DFT results

## HfZr2TiO8 [No. 111]
optB88-vdW results
calculated minimum vertical band gap: 3.414 eV